When tetragonal YLuV2O8 (space group I-4) is calculated with DFT (r2SCAN), the formation energy is -3.25 eV/atom. We ran DFT (r2SCAN) on rhombohedral ordered InP0.2Sb0.8 (space group R3m) and found that its formation energy is -0.23 eV/atom. When tetragonal CaScTaCu2 (space group I-4m2) is calculated with rSCAN, the formation energy is 0.26 eV/atom. We ran BEEF-vdW on orthorhombic Ag4CuNCl2 (space group Immm) and found that its formation energy is 0.03 eV/atom.